Simulation summary

The B(Al)–Hf(Al) complex in AlN (charge 0, spin 1/2, about C1 symmetry, nucleus: N with 1 B at 1.58 Å, 2 Al at 1.94 to 1.95 Å and 1 Hf at 2.09 Å, 2.09 Å from the atom with the most spin) was studied in r2SCAN on HSE06 geometries (remark: in a test radical the isotropic part was over 25% off the all-electron value), where its ¹⁴N Fermi contact hyperfine constant equals 22.9 MHz and its nitrogen-14 anisotropic hyperfine parameter (A∥ − a)/2 equals 1.77 MHz.